First-principles data

DFT-r2SCAN predicts that hexagonal La₃RhAl₃Si₂ (P-62m) has a partial DOS of La 5d states at E_F per eV and La atom of 0.52, a partial DOS of La 4f states at E_F per eV and La atom of 0.046, a partial DOS of Rh 4d states at E_F per eV and Rh atom of 0.28, a partial DOS of Al 3p states at E_F per eV and Al atom of 0.20 and a partial DOS of Si 3p states at E_F per eV and Si atom of 0.081.